Computed values

* LaZrAgN (Cmcm): AM05 DOS within ~0.2 eV of E$_F$ 0.644 states/eV per atom
* PbSnCdSe$_3$ (I4mm): GGA-PBEsol DOS within ~0.2 eV of E$_F$ 0.078 states/eV per atom
* Lu$_3$InC (Pm$\bar{3}$m): WC DOS within ~0.2 eV of E$_F$ 0.133 states/eV per atom
* Sc$_2$TaCo (Imm2), (010) plane strained biaxially by -1%: DFT-LDA DOS within ~0.2 eV of E$_F$ 1.018 states/eV per atom, average v$_F$ 2.353 10⁵ m/s
* FeTi$_2$Si$_2$ (P4/mbm): r2SCAN meta-GGA DOS within ~0.2 eV of E$_F$ 0.444 states/eV per atom, spin polarization around the Fermi energy -19.72 %, largest local spin magnetic moment μ$_{spin}$ 2.273 μB
* TiFe$_4$Ir (F$\bar{4}$3m): HSE06 hybrid DFT (remark: doubtful) DOS within ~0.2 eV of E$_F$ 0.556 states/eV per atom, spin polarization around the Fermi energy -31.39 %, largest local spin magnetic moment μ$_{spin}$ 2.816 μB
* TiCo$_3$Al$_5$ (Imm2): MS2 DOS within ~0.2 eV of E$_F$ 0.545 states/eV per atom
* Cu5NiSn2 (R3m): OFR2 DOS within ~0.2 eV of E$_F$ 0.312 states/eV per atom